Compound  System  Theory  Remark  Result
amorphous InGaZnO4 (a-InGaZnO4)  nearest metal to an H on metal at an O vacancy holding two H (charge +2)  LAK on r2SCAN geometries  such values missed their lab check, which had only other elements; a learned potential made the glass; some sites aren't minima in HSE06  mean magnitude of the ¹¹⁵In quadrupolar coupling constant C_Q over 4 sites where that atom is In 308 MHz; ¹¹⁵In C_Q magnitude (min. of 4 In sites) 137 MHz; ¹¹⁵In quadrupole coupling e²qQ/h (C_Q), largest magnitude among 4 sites occupied by In 523 MHz; site-to-site variation in the absolute ¹¹⁵In quadrupole coupling constant C_Q (1σ, 4 indium sites) 189 MHz
amorphous multicomponent oxide with In, Ga and Zn cations in a mole ratio of 4:1:1  metal with a share of the trapped electrons at interstitial H (charge -1; with two electrons trapped on metals)  r²SCAN  such values missed their lab check, which had only other elements; a learned potential made the glass; some sites may ionize in a larger cell; some sites aren't minima in HSE06; most sites include a lasting rearrangement of the glass; most sites are probably less stable than at charge +1  mean magnitude of the ¹¹⁵In quadrupolar coupling constant C_Q over 23 sites where that atom is In 262 MHz; ¹¹⁵In C_Q magnitude (min. of 23 In sites) 136 MHz; ¹¹⁵In quadrupole coupling e²qQ/h (C_Q), largest magnitude among 23 sites occupied by In 365 MHz; site-to-site variation in the absolute ¹¹⁵In quadrupole coupling constant C_Q (1σ, 23 indium sites) 57 MHz; site-averaged magnitude of C_Q for ¹¹⁵In coordinated to 3 O (4 sites) 318 MHz; site-averaged magnitude of C_Q for ¹¹⁵In coordinated to 4 O (15 sites) 247 MHz
amorphous In-Ga-Zn oxide (In:Ga:Zn = 2:1:3)  metal with a share of the trapped electrons at interstitial H (charge -1; with two electrons trapped on metals)  r²SCAN  such values missed their lab check, which had only other elements; a learned potential made the glass; some sites may ionize in a larger cell; most sites include a lasting rearrangement of the glass; most sites are probably less stable than at charge +1  mean magnitude of the ¹¹⁵In quadrupolar coupling constant C_Q over 6 sites where that atom is In 279 MHz; ¹¹⁵In C_Q magnitude (min. of 6 In sites) 160 MHz; ¹¹⁵In quadrupole coupling e²qQ/h (C_Q), largest magnitude among 6 sites occupied by In 379 MHz; site-to-site variation in the absolute ¹¹⁵In quadrupole coupling constant C_Q (1σ, 6 indium sites) 79 MHz